Computed values

Compound, Space group, System, Theory, Density of states within about 0.4 eV of the Fermi level [states/eV per atom]
PtPd5, "C2/m, no. 12", "neutral H interstitial, supercell of 36 atoms", PBEsol, 1.623
HfMoPt4Si6, "Pm, no. 6", -, r²SCAN, 0.260